Q: What does HSE06 give for the (100) surface of MgGa5 (C2/m) (9.1 Å film)?
A: The work function is 4.04 eV.